DFT results

Ir (Fm-3m), free-standing 1.09 nm thick (110) film, 8 atomic layers, with 9.5 F atoms/nm² adsorbed in an ordered layer on the top face, 300 K, current along [001]; RPBE on rescaled r²SCAN geometries (remark: not checked against measurements; functionals differ widely on its moments; for the clean film: a lower magnetic state may have been missed); ratio to the clean film's ballistic conductance (along the same crystal direction): 0.633
cubic Rh (Fm-3m), freestanding 1.76 nm (111) film, 8 atomic layers thick, top surface covered by an ordered fluorine overlayer at 8 atoms nm⁻², T = 300 K, current ∥ [10-1]; PBEsol on rescaled r²SCAN geometries (remark: not checked against measurements; for the clean film: the relaxation wasn't fully converged; for the clean film: functionals differ widely on its moments); ratio to the clean film's ballistic conductance (along the same crystal direction): 0.891